DFT results

Fe₅Ni₃ (space group Cmmm) (-2.4% biaxial strain in the (100) plane) was studied in SevenNet-l3i5 (machine-learned potential), where its E(ε) − E(0) equals 12.20 meV per atom and its ⟨σ_∥⟩ (tension positive) equals -6.855 GPa.